orthorhombic La₂CuZn₄Ga₃ (space group C222), silver replacing zinc (Ag(Zn)) (site 3 of 3), 1 out of 12 by PET-OMat-S (machine-learned potential) -> energy of substitution 0.33 eV
Sc2PBi (space group R3m), neutral Sc vacancy (site 1 of 2), 28-atom cell by N12 -> electronic density of states near the Fermi level (within about 0.4 eV) 0.635 states/eV per atom
rhombohedral Ag₂TeI₆ (space group R3̄) by r2SCAN+rVV10 -> electron effective mass m* 1.42 mₑ
trigonal YPdTl (space group P31m), gold replacing thallium (Au(Tl)), 1 out of 9 by MACE-MPA-0 (machine-learned potential) -> energy of substitution -0.51 eV
HfTi4C5 (space group C2/m), (110) surface, 8.8 Å film by HSE06 hybrid DFT (remark: doubtful: it includes the strain energy of another functional's geometry) -> surface energy 3.76 J/m^2
SnTeO5 (space group C2/c) by DFT (PBEsol) -> atomic volume 15.6 Å^3/atom
Cs2NaMnH6 (space group P-3m1), neutral Mn vacancy, 60-atom cell by DFT (PBEsol) -> M_tot per cell 13 μ_B, largest atomic spin magnetic moment 2.401 μ_B
rhombohedral Zr₂PS₂ (space group R3̄m) by DFT-LDA -> electronic density of states near the Fermi level (within about 0.2 eV) 0.405 states/eV per atom, modulus of rigidity (Hill average) 34.57 GPa, polycrystalline Young's modulus (Hill) 86.77 GPa, elastic modulus C11 168.2 GPa, elastic modulus C12 48.34 GPa, elastic modulus C13 21.31 GPa
BaSrAg2Te2F2 (space group P4mm), Bi substituting for Te (site 2 of 2), 1 in 8 by N12 (remark: doubtful) -> M_tot per cell 0.333 μ_B, largest atomic spin magnetic moment 0.070 μ_B
tetragonal Ca₂Ni₄ZnP₃ (space group P4̄m2), neutral phosphorus-site vacancy (V(P)) (5-fold site), 30-atom host supercell by HSE12s -> electronic density of states near the Fermi level (within about 0.4 eV) 0.317 states/eV per atom
tetragonal Sc₂PdSi₂ (100) (space group P4/mbm), slab thickness = 12.6 Å by r2SCAN meta-GGA -> surface energy 1.67 J/m^2
3R-CuAlO₂, palladium replacing copper (Pd(Cu)), 1 out of 16 by DFT (PBEsol) -> theoretical largest gap near E_F 1.328 eV, theoretical ε(lowest unoccupied) − ε(highest occupied) 0.019 eV
YBiO3 (space group C2/c), Sn substituting for Bi, 1 in 8 by SOGGA (remark: doubtful: it includes the strain energy of another functional's geometry) -> energy of substitution 0.38 eV
tetragonal Cs₂RuCl₂Br₄ (space group I4/mmm) by r2SCAN meta-GGA -> largest atomic spin magnetic moment 1.484 μ_B
rhombohedral Fe₅Pt (112̄0) (space group R3̄m), slab thickness = 7.7 Å by HSE06 hybrid DFT (remark: not the ground state) -> electronic density of states near the Fermi level (within about 0.2 eV) 0.206 states/eV per atom, spin polarization ratio near the Fermi energy 0.30 %, largest atomic spin magnetic moment 3.349 μ_B
LiNbO3-type ZnGeO₃, rhenium replacing germanium (Re(Ge)), 1 out of 8 by r2SCAN meta-GGA (remark: doubtful: differences from other cells or methods may come from unequal k-meshes, smearings or other settings) -> largest atomic spin magnetic moment 1.690 μ_B
SrAgO2 (space group C2/m), Pt substituting for Ag (10-fold site), 1 in 6 by r2SCAN meta-GGA -> M_tot per cell 1 μ_B, largest atomic spin magnetic moment 0.478 μ_B
Ga6P2AsSb3 (space group P1), neutral Ga vacancy (site 6 of 6), 24-atom cell by r2SCAN meta-GGA -> mean outward relaxation of the nearest neighbours around the defect -0.256 Å, largest displacement of a host atom 0.360 Å
Ta2Co3Sn (space group P63/mmc), (10-10) surface, 4.3 Å film by HSE06 hybrid DFT -> theoretical band gap 0.00 eV
AlB2-type MgB₂, bromine replacing boron (Br(B)), 1 out of 48 by HISS -> electronic density of states near the Fermi level (within about 0.4 eV) 0.125 states/eV per atom
rhombohedral InGaZnO₄ (space group R3m), silicon replacing oxygen (Si(O)) (next to 3 Ga), 1 out of 28 by r2SCAN meta-GGA -> unit-cell edge length a 3.325 Å, cell length c 26.48 Å, average bond length at the dopant site (3 nearest neighbors) 2.064 Å, change in average atomic volume 3.293 %
monoclinic K₂MoO₂S₂ (space group C2/c), neutral molybdenum interstitial (Moᵢ), 28-atom host supercell by HSE06 hybrid DFT -> theoretical largest gap near E_F 1.609 eV, theoretical ε(lowest unoccupied) − ε(highest occupied) 1.609 eV, M_tot per cell 2 μ_B
Ti3CoSi2 (space group Pnnm) by HSE06 hybrid DFT (remark: doubtful: it includes the strain energy of another functional's geometry) -> enthalpy of formation -0.64 eV/atom
monoclinic Hf₂Zr₂CN (space group C2) by MACE-MPA-0 (machine-learned potential) -> atomic volume 16.3 Å^3/atom